Simulation summary

1. [Si(C3H2O4)(C3H3O4)(OH)(H2O)2] in water, octahedral, singlet, ligand bound by 3 carboxyl O, protonated at carboxyl O; ligand, in any protonation state: malonate: ωB97M-V/SMD//B3LYP-D4 with no outer waters lowest silicon–carboxyl oxygen Wiberg bond order 0.50, largest Wiberg bond index between Si and a carboxyl O of the ligand 0.54, WBO(Si–OH) 0.67, minimum Si–water Wiberg bond order 0.39, largest Wiberg index between silicon and any aqua ligand 0.43
2. lone indium atom on a free-standing one-layer 1T-HfS2 membrane with two S vacancies, one in each face and as near each other as possible: RPBE on r2SCAN+rVV10 geometries (remark: the same calculation in r2SCAN+rVV10 missed its lab check) binding energy at the most stable site, relative to the free atom (positive = bound) 1.81 eV, relative energy of the permeation transition state (reference: isolated atom) 0.31 eV, energy relative to an adatom on the pristine sheet at its deepest site -0.05 eV, energy of the penetration transition state referenced to the adatom on the pristine sheet 2.08 eV
3. H2 on Al/Ni-terminated NiAl(110) at an initial Al adatom coverage of 12.8 × 10¹⁴ cm⁻², 0.94 nm² cell: rev-vdW-DF2 adsorbate H–H bond length 0.75 Å
4. the reaction Ru(Me-amd)(CO)* → Ru(Me-amd)* + CO* on Ru(0001), Me-amd: N,N'-dimethylacetamidinate: r2SCAN+rVV10//rev-vdW-DF2 (remark: this method puts whole depositions too far uphill) reaction energy for separately adsorbed reactants and products 0.23 eV